* monoclinic Sr$_5$C$_4$S in Cm: DFT-r2SCAN DOS(E$_F$) 0.40 per eV per atom
* monoclinic PdAg$_4$ in C2/m: DFT-r2SCAN DOS(E$_F$) 0.26 per eV per atom
* YScCuZn in F-43m: DFT-r2SCAN DOS(E$_F$) 0.71 per eV per atom
* cubic YFe$_4$Al in F$\bar{4}$3m: DFT-r2SCAN DOS(E$_F$) 1.06 per eV per atom
* monoclinic Ca$_2$BiPdO$_6$ in P2$_1$/c: DFT-r2SCAN DOS(E$_F$) 0.23 per eV per atom
* orthorhombic RhZn$_5$ in Immm: DFT-r2SCAN DOS(E$_F$) 0.20 per eV per atom
* orthorhombic ScCrMn in I2$_1$2$_1$2$_1$: DFT-r2SCAN DOS(E$_F$) 0.43 per eV per atom
* tetragonal YZn$_3$Al in I4mm: DFT-r2SCAN DOS(E$_F$) 0.33 per eV per atom
* tetragonal Sr$_2$BiF$_2$ in I4/mmm: DFT-r2SCAN DOS(E$_F$) 0.14 per eV per atom
* YNb2Ru2 in I4/mmm: DFT-r2SCAN DOS(E$_F$) 0.61 per eV per atom
* orthorhombic ZrRhGe$_2$ in Pbam: DFT-r2SCAN DOS(E$_F$) 0.59 per eV per atom
* monoclinic NaV$_2$Cl$_6$ in C2/m: r2SCAN+U DOS(E$_F$) 0.31 per eV per atom
* orthorhombic La$_7$Sn$_3$N$_2$ in Cmmm: DFT-r2SCAN DOS(E$_F$) 0.56 per eV per atom
* orthorhombic NbIrGe in Pnma: DFT-r2SCAN DOS(E$_F$) 0.20 per eV per atom
* hexagonal La$_3$Pd$_2$Ga$_3$ in P$\bar{6}$2m: DFT-r2SCAN DOS(E$_F$) 0.74 per eV per atom
* tetragonal SrYGa$_2$ in P4/mmm: DFT-r2SCAN DOS(E$_F$) 0.45 per eV per atom